First-principles data

| compound | symmetry | system | experimental value | functional | remark | result |
|---|---|---|---|---|---|---|
| Tl4VSnF12 | P-3m1 | - | - | DFT (PBE) | doubtful: it includes the strain energy of another functional's geometry | E_f -2.3 eV atom⁻¹ |
| Bi3Sb | Pm | +1.5% uniaxial strain along [001] | - | DFT (LDA) | - | E_strain 1.306 meV per atom; uniaxial tensile stress (negative in compression) 0.822 GPa |
| WN₂ (tungsten dinitride) | P6₃/mmc | +2.4% uniaxial deformation along [0001] | - | DFT (PBEsol) | - | ε(0) 14 |
| SnGe₂Si₃N₈ | C2 | under biaxial strain of -0.8% in the (001) plane | - | PET-OMat-S (machine-learned potential) | - | E_strain 1.801 meV per atom; average in-plane stress (σ_xx + σ_yy)/2 (tensile > 0) -3.350 GPa |
| Al₃Cu₂ | P-3m1 | under biaxial strain of -0.8% in the (0001) plane | - | DFT (PBE) | - | strain along the (0001) plane normal 0.339 % |
| HgMg₃ | Pm-3m | - | - | revPBE | - | near-Fermi-level density of states (DOS, window half-width ≈ 0.2 eV) 0.387 states/eV per atom; average band velocity magnitude at E_F 10.53 10⁵ m/s |
| SnSi₅C₆ | P3m1 | - | - | DFT (PBE) | - | electron effective mass 0.41 m_0 |
| WO3 | Cmcm | +1.6% biaxial strain in the (010) plane | unstrained WO3 (phase not stated): band gap 2.8 eV (orthorhombic) | HSE06@PBE | - | calculated energy gap 2.8 eV |